{"compound": "interstitial O in amorphous In-Ga-Zn oxide (In:Ga:Zn = 10:1:1)", "system": "at a site where it rests at charge 0 as a peroxide ion, with O bonded to Zn at 2.00 Å, In at 2.14 Å, and O bonded to In at 2.17 Å, In at 2.41 Å", "method": "r2SCAN", "remark": "a learned potential made the glass; not checked against measurements, and a related check on crystals missed; the RPA puts such levels lower in energy; one site in one model", "trap depth Ec − Et (0/−2) [eV]": 0.48}
{"compound": "self-trapped holes (a peroxide at charge +2) in amorphous In-Ga-Zn oxide (In:Ga:Zn = 2:1:1)", "system": "on atoms within a few Å of an O site at the top of the valence band, originally bonded to Zn at 1.90 Å, Ga at 1.97 Å, In at 2.05 Å", "method": "HISS", "remark": "a learned potential made the glass; not checked against measurements, and a related check on crystals missed; a single hole may be bound too weakly; one site in one model", "trap depth Ec − Et (+2/+1) [eV]": 1.59, "donor ionization energy (+1/0) [eV]": 2.35, "trap level Et − Ev (+2/+1) [eV]": 1.77, "trap level Et − Ev (+1/0) [eV]": 1.01}
{"compound": "one N atom replacing one O atom in amorphous In-Zn oxide (In:Zn atomic ratio 5:1)", "system": "mean over sites", "method": "HSE06 (relaxed in HSE06)", "remark": "a learned potential made the glass; not checked against measurements, and a related check on crystals missed; the RPA puts such levels lower in energy", "trap depth Ec − Et (+1/−1) [eV]": 0.15}
{"compound": "a-Ga₂O₃:O_i", "system": "at a site where it rests at charge 0 as a peroxide ion, with O bonded to Ga at 1.97 Å, Ga at 1.98 Å, and O bonded to Ga at 1.94 Å, Ga at 1.95 Å", "method": "HSE06", "remark": "a learned potential made the glass; not checked against measurements, and a related check on crystals missed; a single hole may be bound too weakly; one site in one model", "trap depth Ec − Et (0/−1) [eV]": 1.28, "trap depth Ec − Et (−1/−2) [eV]": 1.87, "acceptor ionization energy (0/−1) [eV]": 2.30, "trap level Et − Ev (−1/−2) [eV]": 1.71}